Computed values

* CH₂ClI (Pna2₁), (001) plane strained biaxially by +1%: HSE06+D3(BJ) computed energy band gap 4.7 eV